Simulation summary

| crystal | case | theory | remark | result |
|---|---|---|---|---|
| Fm-3m Ag (111) with a P21 HfZrO4 (102) overlayer | - | r²SCAN+rVV10 | this method missed its lab check | film ε_∞,zz (z along the surface normal) 4.87 |
| Fm-3m ZrN (100) deposited on P42/nmc Zn3P2 (001) | - | r²SCAN+rVV10 with HSE06 band edges | this method failed a lab check: a barrier's change between two metals on one substrate | Schottky barrier height for electrons 0.88 eV; Schottky barrier height for holes 0.29 eV |
| SrTiO3/AgNbO3 on SrTiO3(001) | - | a dielectric-dependent hybrid + spin-orbit coupling | - | barrier height for holes going from SrTiO3 to AgNbO3 -0.602 eV; calculated band gap of SrTiO3 3.447 eV; calculated band gap of AgNbO3 2.178 eV |
| P63/mmc AuSn(10-11) on P63mc CdS(10-10) | - | r²SCAN+rVV10 | - | shortest interatomic distance across the interface 2.42 Å; interface dipole (ID) -0.62 eV |
| SnZr on top of a-SiO2 | - | DFT-r2SCAN | a learned potential made the glass | eWF 4.211 eV; Φ_m of the separated electrode 4.204 eV; rigid work of separation 0.455 J/m2 |
| F-43m CdTe (110)/Pnma LaScO3 (100) interface | - | r²SCAN+rVV10 with HSE06 band edges | - | barrier height for holes going from CdTe to LaScO3 2.46 eV; barrier height for electrons going from LaScO3 to CdTe -2.08 eV |
| F-43m ZnSe (110) with a C2/m Pt3Si (10-1) overlayer | - | r²SCAN+rVV10 | - | shortest interatomic distance across the interface 2.32 Å; interface dipole (ID) 0.30 eV |
| R-3m Ba3Nb2O8 (01-12)/Pbam Ca2SnO4 (010) interface | - | r²SCAN+rVV10 with HSE06 band edges | - | barrier height for holes going from Ba3Nb2O8 to Ca2SnO4 -0.33 eV; barrier height for electrons going from Ca2SnO4 to Ba3Nb2O8 1.39 eV |
| Pm-3m CsPbF3 (100) with a Pm-3m FeNi3 (100) overlayer | - | r²SCAN+rVV10 | - | shortest interatomic distance across the interface 2.01 Å; interface dipole (ID) 1.45 eV |
| Pt/GaN junction, Pt(311) on GaN(10-10), with S_N at the interface | 2.02×10¹⁴/cm² | DFT-r2SCAN | a lone dopant may differ; an idealized interface; this method failed its lab check on Si and Ge | Φ_Bn 0.92 eV; Schottky barrier height to p-type material, φ_Bp 1.44 eV |
| a-HfSiO4–SiGe interface | - | dielectric-dependent PBE0 | a learned potential made the glass; this method failed its lab check | calculated band gap of the dielectric 7.560 eV |
| Fd-3m LaRu2(111) on Pm-3m Cu3Au(111) | - | r²SCAN+rVV10 | - | work of separation 2.62 J/m2; shortest interatomic distance across the interface 2.68 Å; Φ(LaRu2) − Φ(Cu3Au) -2.23 eV |
| Pmmn TaNi3(010) on Fm-3m Li2S(111) | - | r²SCAN+rVV10 | - | shortest interatomic distance across the interface 2.26 Å; interface dipole (ID) 2.82 eV |
| WIr3 on Si(111) | - | r²SCAN with HSE06 band edges | this method failed its lab check | Schottky barrier height for electrons 0.67 eV; Schottky barrier height for holes 0.45 eV |
| GaP/Al0.125Ga0.875As0.5P0.5 heterostructure (substrate: GaP(001)) | - | HSE06 + spin-orbit coupling | - | barrier height for electrons going from GaP to Al0.125Ga0.875As0.5P0.5 -0.064 eV; barrier height for holes going from GaP to Al0.125Ga0.875As0.5P0.5 -0.319 eV; calculated band gap of GaP 2.218 eV; calculated band gap of Al0.125Ga0.875As0.5P0.5 1.836 eV |
| Lu on InAlP2(001) | - | r²SCAN with HSE06 band edges | this method failed a lab check: a barrier's change between two contacts on one III–V crystal; this method failed a lab check: a barrier's change between two nitrides or other such compounds on Si or Ge | Schottky barrier height for electrons 0.80 eV; Schottky barrier height for holes 1.43 eV |
| Al0.25Ga0.75As0.75P0.25/GaAs1−xPx (x = 0.25) heterostructure (substrate: Al0.9375Ga0.0625As(001)) | - | HSE06 + spin-orbit coupling | - | barrier height for electrons going from Al0.25Ga0.75As0.75P0.25 to GaAs0.75P0.25 -0.154 eV; barrier height for holes going from Al0.25Ga0.75As0.75P0.25 to GaAs0.75P0.25 -0.149 eV; calculated band gap of Al0.25Ga0.75As0.75P0.25 1.771 eV; calculated band gap of GaAs0.75P0.25 1.468 eV |
| β-Ga2O3/β-Al1.5In0.5O3 on β-Al0.75In0.5Ga0.75O3(010) | - | a dielectric-dependent hybrid + spin-orbit coupling | - | barrier height for electrons going from β-Ga2O3 to β-Al1.5In0.5O3 0.851 eV; calculated band gap of β-Ga2O3 4.866 eV; calculated band gap of β-Al1.5In0.5O3 5.982 eV |
| R-3m CaCN2 (01-12)/P-3m1 CaMg2Sb2 (10-11) interface | - | r²SCAN+rVV10 with HSE06 band edges | - | barrier height for holes going from CaCN2 to CaMg2Sb2 -2.70 eV; barrier height for electrons going from CaMg2Sb2 to CaCN2 0.98 eV |
| S in place of As at the interface of Al0.5Ga0.5As on GaAs(001) | 1.56×10¹⁴ per cm² | DFT-HSE06 | - | energy of segregation to the interface from within GaAs -0.16 eV; energy of segregation to the interface from within Al0.5Ga0.5As 0.01 eV; energy change on moving the impurity from the interior of GaAs to the interior of Al0.5Ga0.5As -0.17 eV |
| Sc3CoC4 on diamond(110) | - | r²SCAN with HSE06 band edges | this method failed its lab check | Schottky barrier height for electrons 4.37 eV; Schottky barrier height for holes 0.93 eV |
| Zn substituting for Al or Ga at the AlAs/GaAs(001) interface | 1.56×10¹⁴/cm² | DFT-r2SCAN | - | energy difference ΔE (Ga site in the bulk-like region of GaAs minus main interfacial site) -0.05 eV; energy on the Ga site in the eighth atomic layer of GaAs relative to the main interface site -0.04 eV; impurity energy on the Ga sublattice in the fourth atomic plane of GaAs, referenced to the principal interfacial site 0.00 eV; solute energy relative to the main interface site (substituted for Ga, second atomic layer on the GaAs side) 0.04 eV; total energy with the impurity replacing Al in the first atomic layer of AlAs minus that with it at the main interface site 0.09 eV; energy difference ΔE (Al site in the bulk-like region of AlAs minus main interfacial site) 0.23 eV |
| CuZn contact to GaN (000-1) | - | DFT-r2SCAN | - | areal energy density of the interface 1.38 J/m2 |
| PtSeTe/In2Se3-oct heterobilayer | - | r²SCAN+rVV10 | unreliable, as it has next to no gap | interlayer binding energy 14.78 meV/Å^2; interlayer distance 3.532 Å; interfacial dipole shift -0.406 eV |